Simulation summary

Task: estimate the r²SCAN+rVV10 result for Ta(NMe2)5 adsorbed on chlorinated monoclinic HfO2(-111), with 2.3 terminal Cl and 6.9 bridging Cl per nm² (coverage 0.76 × 10¹⁴ cm⁻², molecular state).
Answer: E_def(surface) 0.01 eV, E_def(adsorbate) 0.02 eV, interaction energy of adsorbate and substrate frozen in their adsorbed geometries -0.76 eV and nonlocal vdW term of the adsorption energy -0.63 eV